{"compound": "Al₃NiS₆", "space_group": "R3̄", "method": "HSE06 hybrid DFT", "largest spin moment on one atom [μB]": 1.304}